DFT results

formula  symmetry  system  method  remark  quadrupole coupling eQVzz/h of ²³Na [MHz]  net spin on the atom (in its Voronoi cell) [electrons]
MgO  #225  Na–Na complex (NaMg–NaMg), charge -1, spin 1/2, about C2v symmetry, nucleus: Na with 6 O at 2.21 to 2.30 Å, part of the defect, 2.3 Å from the atom with the most spin, mean of 2 alike  DD-PBE0 on HSE06 geometries  HSE06, which gave the structure, may spread the hole too far  3.89  0.005